Simulation summary

formula & symmetry & system & theory & remark & result \\
\hline
4H-SiC & P63mc & Mg on C's site, 4H polytype, quasi-cubic (k) C site, neutral, Mg relaxed off the site, like an interstitial beside a vacancy, averaged over directions & HSE06 (partly with r²SCAN force constants) + T-matrix and Boltzmann transport & the same calculation in r2SCAN missed its lab check; rough, as it's largely extrapolated to long waves; from a small supercell, whose images affect the defect strongly & lattice thermal conductivity at 300 K for a defect concentration of 1 × 10²¹ cm⁻³ 66.2 W/m·K \\
cubic BAs & - & Mo on the B site, charge +1, 2 unpaired electrons, no free-carrier scattering, 1e20 defects/cm³ & HSE06 (partly with r²SCAN force constants) + T-matrix and Boltzmann transport & the same calculation in r2SCAN missed its lab check on dopants that give free carriers; leaves out scattering by the defect's spin or reorientation; from a small supercell, whose images affect the defect strongly & LTC at 300 K with the defect modelled solely by its mass difference ΔM 185 W/m·K; κ$_L$ (300 K, defect IFC perturbation only) 134 W/m·K \\
β-Si$_3$N$_4$ & - & C on the N site, 2c (on the threefold axis) N site, neutral, 1 unpaired electron, 1e20 defects/cm³, averaged over directions & r²SCAN + T-matrix and Boltzmann transport & this method missed its lab check; leaves out scattering by the defect's spin or reorientation; this method makes the pure crystal's conductivity far too high & phonon thermal conductivity at 300 K with mean free paths limited to 20 nm by boundary scattering 23.5 W/m·K; phonon thermal conductivity at 300 K with mean free paths limited to 100 nm by boundary scattering 59.2 W/m·K; phonon thermal conductivity at 300 K with mean free paths limited to 1000 nm by boundary scattering 124 W/m·K \\
zincblende GaP & No. 216 & Mo on the Ga site, charge -1, no free-carrier scattering & r²SCAN + T-matrix and Boltzmann transport & this method missed its lab check on dopants that give free carriers; the defect's scattering is probably a little low & lattice thermal conductivity at 300 K for a defect concentration of 1 × 10¹⁷ cm⁻³ 104 W/m·K; phononic thermal conductivity at 300 K with 1 × 10¹⁸ defects per cubic centimeter 103 W/m·K; 300 K lattice thermal conductivity at a defect density of 1E19 cm-3 100 W/m·K; 300 K lattice thermal conductivity at a defect density of 1E20 cm-3 80.8 W/m·K; lattice thermal conductivity at 300 K for a defect concentration of 1 × 10²¹ cm⁻³ 40.2 W/m·K \\
wurtzite AlN & - & Pt on the Al site, charge -3, Pt relaxed off the site, no free-carrier scattering, averaged over directions & HSE06 (partly with r²SCAN force constants) + T-matrix and Boltzmann transport & the same calculation in r2SCAN missed its lab check on dopants that give free carriers; the defect's scattering is probably a little low & lattice thermal conductivity at 300 K for a defect concentration of 1 × 10¹⁷ cm⁻³ 335 W/m·K; phononic thermal conductivity at 300 K with 1 × 10¹⁸ defects per cubic centimeter 307 W/m·K; 300 K lattice thermal conductivity at a defect density of 1E19 cm-3 216 W/m·K; 300 K lattice thermal conductivity at a defect density of 1E20 cm-3 78.0 W/m·K \\
zincblende GaAs & - & S on the As site, charge +1, no free-carrier scattering, 1e20 defects/cm³ & PBEsol (partly with r²SCAN force constants) + T-matrix and Boltzmann transport & the same calculation in r2SCAN missed its lab check on dopants that give free carriers; the defect's scattering is probably a little low & κ$_L$ (300 K, defect IFC perturbation only) 32.7 W/m·K \\
periclase (MgO) & - & Ga on the Mg site, charge +1, no free-carrier scattering, 1e20 defects/cm³ & r²SCAN + T-matrix and Boltzmann transport & this method missed its lab check on dopants that give free carriers; the defect's scattering is probably a little low & phonon thermal conductivity at 300 K with mean free paths limited to 20 nm by boundary scattering 17.5 W/m·K; phonon thermal conductivity at 300 K with mean free paths limited to 100 nm by boundary scattering 27.3 W/m·K; phonon thermal conductivity at 300 K with mean free paths limited to 1000 nm by boundary scattering 36.2 W/m·K \\
zincite (ZnO) & - & La on the Zn site, charge +1, no free-carrier scattering, 1e20 defects/cm³, averaged over directions & HSE06 (partly with r²SCAN force constants) + T-matrix and Boltzmann transport & the same calculation in r2SCAN missed its lab check on dopants that give free carriers & LTC at 300 K with the defect modelled solely by its mass difference ΔM 41.0 W/m·K \\
bixbyite In$_2$O$_3$ & No. 206 & Hf on the In site, C2-symmetric In site, charge +1, no free-carrier scattering, 1e20 defects/cm³ & r²SCAN + T-matrix and Boltzmann transport & this method missed its lab check on dopants that give free carriers; the defect's scattering is probably a little low & κ$_L$ (300 K, defect IFC perturbation only) 13.2 W/m·K \\
zincblende BP & No. 216 & Sb on the B site, neutral & r²SCAN + T-matrix and Boltzmann transport & this method missed its lab check; rough, as its electronic state depends on the k-points & lattice thermal conductivity at 300 K for a defect concentration of 1 × 10¹⁷ cm⁻³ 469 W/m·K; phononic thermal conductivity at 300 K with 1 × 10¹⁸ defects per cubic centimeter 444 W/m·K; 300 K lattice thermal conductivity at a defect density of 1E19 cm-3 330 W/m·K; 300 K lattice thermal conductivity at a defect density of 1E20 cm-3 125 W/m·K \\
zincblende InP & No. 216 & Zr on the In site, charge +1, no free-carrier scattering, 1e20 defects/cm³ & HSE06 (partly with r²SCAN force constants) + T-matrix and Boltzmann transport & the same calculation in r2SCAN missed its lab check on dopants that give free carriers & LTC at 300 K with the defect modelled solely by its mass difference ΔM 62.5 W/m·K \\
alpha-GaN & - & Al interstitial defect, charge +3, no free-carrier scattering, 1e20 defects/cm³, averaged over directions & PBEsol (partly with r²SCAN force constants) + T-matrix and Boltzmann transport & the same calculation in r2SCAN missed its lab check on dopants that give free carriers; the defect's scattering is probably a little low & κ$_{lat}$ at 300 K with defect-induced IFC changes alone (defect mass set to zero) 73.6 W/m·K \\
corundum-type Ga$_2$O$_3$ & - & Ge on the Ga site, charge +1, no free-carrier scattering, averaged over directions & PBEsol (partly with r²SCAN force constants) + T-matrix and Boltzmann transport & the same calculation in r2SCAN missed its lab check on dopants that give free carriers; the defect's scattering is probably a little low & lattice thermal conductivity at 300 K for a defect concentration of 1 × 10¹⁷ cm⁻³ 15.3 W/m·K; phononic thermal conductivity at 300 K with 1 × 10¹⁸ defects per cubic centimeter 15.2 W/m·K; 300 K lattice thermal conductivity at a defect density of 1E19 cm-3 15.2 W/m·K; 300 K lattice thermal conductivity at a defect density of 1E20 cm-3 15.0 W/m·K; lattice thermal conductivity at 300 K for a defect concentration of 1 × 10²¹ cm⁻³ 13.5 W/m·K \\
wurtzite InN & P63mc & As on In's site, charge +2, no free-carrier scattering, 1e20 defects/cm³, averaged over directions & PBEsol (partly with r²SCAN force constants) + T-matrix and Boltzmann transport & the same calculation in r2SCAN missed its lab check on dopants that give free carriers; the defect's scattering is probably a little low; the host's gap nearly or wholly closes in this functional & κ$_L$ (300 K, defect IFC perturbation only) 66.5 W/m·K \\
tetragonal GeO$_2$ & - & Cl on the O site, charge +1, no free-carrier scattering, 1e20 defects/cm³, averaged over directions & r²SCAN + T-matrix and Boltzmann transport & this method missed its lab check on dopants that give free carriers; the defect's scattering is probably a little low; rough, as an atom is too loosely held to be harmonic & κ$_L$ (300 K, defect IFC perturbation only) 42.0 W/m·K \\
α-Ge & - & P interstitial defect, charge +1, no free-carrier scattering & r²SCAN + T-matrix and Boltzmann transport & this method missed its lab check on dopants that give free carriers; rough, as it's largely extrapolated to long waves & lattice thermal conductivity at 300 K for a defect concentration of 1 × 10²¹ cm⁻³ 5.87 W/m·K \\
zinc-blende AlP & F-43m & Zr on Al's site, charge +1, no free-carrier scattering & HSE06 (partly with r²SCAN force constants) + T-matrix and Boltzmann transport & the same calculation in r2SCAN missed its lab check on dopants that give free carriers; the defect's scattering is probably a little low; from a small supercell, whose images affect the defect strongly & lattice thermal conductivity at 300 K for a defect concentration of 1 × 10¹⁷ cm⁻³ 105 W/m·K; phononic thermal conductivity at 300 K with 1 × 10¹⁸ defects per cubic centimeter 100 W/m·K; 300 K lattice thermal conductivity at a defect density of 1E19 cm-3 81.1 W/m·K; 300 K lattice thermal conductivity at a defect density of 1E20 cm-3 43.3 W/m·K; lattice thermal conductivity at 300 K for a defect concentration of 1 × 10²¹ cm⁻³ 15.0 W/m·K \\
diamond cubic Si & No. 227 & substitutional N dopant, neutral, 1 unpaired electron, N relaxed off the site & r²SCAN + T-matrix and Boltzmann transport & this method missed its lab check; leaves out scattering by the defect's spin or reorientation & lattice thermal conductivity at 300 K for a defect concentration of 1 × 10¹⁷ cm⁻³ 165 W/m·K; phononic thermal conductivity at 300 K with 1 × 10¹⁸ defects per cubic centimeter 162 W/m·K; 300 K lattice thermal conductivity at a defect density of 1E19 cm-3 145 W/m·K; 300 K lattice thermal conductivity at a defect density of 1E20 cm-3 88.7 W/m·K; lattice thermal conductivity at 300 K for a defect concentration of 1 × 10²¹ cm⁻³ 35.4 W/m·K \\
alpha-Al$_2$O$_3$ & No. 167 & Pt on the Al site, charge +1, no free-carrier scattering, 1e20 defects/cm³, averaged over directions & HSE06 (partly with r²SCAN force constants) + T-matrix and Boltzmann transport & the same calculation in r2SCAN missed its lab check on dopants that give free carriers; the defect's scattering is probably a little low & phonon thermal conductivity at 300 K with mean free paths limited to 20 nm by boundary scattering 10.4 W/m·K; phonon thermal conductivity at 300 K with mean free paths limited to 100 nm by boundary scattering 15.0 W/m·K; phonon thermal conductivity at 300 K with mean free paths limited to 1000 nm by boundary scattering 20.6 W/m·K \\
zinc-blende GeSi & F-43m & Mg on Ge's site, ordered model, neutral, 2 unpaired electrons & r²SCAN + T-matrix and Boltzmann transport & this method missed its lab check; leaves out scattering by the defect's spin or reorientation; the change in the bonds probably reaches beyond the atoms calculated; rough, as its electronic state depends on the k-points; the real, disordered material conducts heat much less well; sensitive to a small gap between the defect's levels & lattice thermal conductivity at 300 K for a defect concentration of 1 × 10¹⁷ cm⁻³ 127 W/m·K; phononic thermal conductivity at 300 K with 1 × 10¹⁸ defects per cubic centimeter 123 W/m·K; 300 K lattice thermal conductivity at a defect density of 1E19 cm-3 94.8 W/m·K; 300 K lattice thermal conductivity at a defect density of 1E20 cm-3 43.1 W/m·K; lattice thermal conductivity at 300 K for a defect concentration of 1 × 10²¹ cm⁻³ 14.1 W/m·K \\
sphalerite-type CdTe & - & - & r²SCAN + Boltzmann transport (3- and 4-phonon scattering) & well above measurements, though those samples conduct poorly & κ$_{ph}$ at 300 K for monoisotopic material 6.24 W/m·K \\
wurtzite BeO & No. 186 & P on the Be site, charge +3, no free-carrier scattering, 1e20 defects/cm³, averaged over directions & r²SCAN + T-matrix and Boltzmann transport & this method missed its lab check on dopants that give free carriers; the defect's scattering is probably a little low & phonon thermal conductivity at 300 K with mean free paths limited to 20 nm by boundary scattering 36.7 W/m·K; phonon thermal conductivity at 300 K with mean free paths limited to 100 nm by boundary scattering 69.1 W/m·K; phonon thermal conductivity at 300 K with mean free paths limited to 1000 nm by boundary scattering 109 W/m·K \\